Simulation summary

| formula | case | functional | remark | result |
|---|---|---|---|---|
| a 5-layer stack of BN in Ab Bc Cb Bc Cb stacking | sites lettered from the bottom, anions in capitals | LDA | not checked against measurements | mean on-site electrostatic potential of layer 2 with respect to that of layer 1 (layers labeled from the bottom) 161.2 mV; mean on-site electrostatic potential of layer 3 with respect to that of layer 2 (layers labeled from the bottom) 4.5 mV; mean on-site electrostatic potential of layer 4 with respect to that of layer 3 (layers labeled from the bottom) 0.1 mV; mean on-site electrostatic potential of layer 5 with respect to that of layer 4 (layers labeled from the bottom) -17.1 mV |
| a 5-layer stack of WSe2 in AbA BcB AbA BcB AbA stacking | sites lettered from the bottom, anions in capitals | rev-vdW-DF2 with spin-orbit coupling | not checked against measurements | mean on-site electrostatic potential of layer 2 with respect to that of layer 1 (layers labeled from the bottom) -40.2 mV; mean on-site electrostatic potential of layer 3 with respect to that of layer 2 (layers labeled from the bottom) 49.2 mV; mean on-site electrostatic potential of layer 4 with respect to that of layer 3 (layers labeled from the bottom) -49.2 mV; mean on-site electrostatic potential of layer 5 with respect to that of layer 4 (layers labeled from the bottom) 40.2 mV |
| 5-ML WS2 with AbA/BaB/AcA/CbC/BcB interlayer registry | sites labeled bottom to top, uppercase for anions and lowercase for cations | rev-vdW-DF2 with spin-orbit coupling | not checked against measurements | mean on-site electrostatic potential of layer 2 with respect to that of layer 1 (layers labeled from the bottom) 8.3 mV; mean on-site electrostatic potential of layer 3 with respect to that of layer 2 (layers labeled from the bottom) -59.9 mV; mean on-site electrostatic potential of layer 4 with respect to that of layer 3 (layers labeled from the bottom) -61.0 mV; mean on-site electrostatic potential of layer 5 with respect to that of layer 4 (layers labeled from the bottom) -9.1 mV |
| 5-layer stack of MoS2 in AbA BaB AcA CaC AcA stacking | sites labeled bottom to top, uppercase for anions and lowercase for cations | HSE06 on r2SCAN+rVV10 geometries | not checked against measurements | mean on-site electrostatic potential of layer 2 with respect to that of layer 1 (layers labeled from the bottom) 6.7 mV; mean on-site electrostatic potential of layer 3 with respect to that of layer 2 (layers labeled from the bottom) -51.1 mV; mean on-site electrostatic potential of layer 4 with respect to that of layer 3 (layers labeled from the bottom) -1.3 mV; mean on-site electrostatic potential of layer 5 with respect to that of layer 4 (layers labeled from the bottom) -6.5 mV |
| a 4-layer stack of MoSe2 in AbA BcB CbC BaB stacking | sites lettered from the bottom, anions in capitals | rev-vdW-DF2 with spin-orbit coupling | not checked against measurements | mean on-site electrostatic potential of layer 2 with respect to that of layer 1 (layers labeled from the bottom) -43.0 mV; mean on-site electrostatic potential of layer 3 with respect to that of layer 2 (layers labeled from the bottom) -2.5 mV; mean on-site electrostatic potential of layer 4 with respect to that of layer 3 (layers labeled from the bottom) -61.6 mV |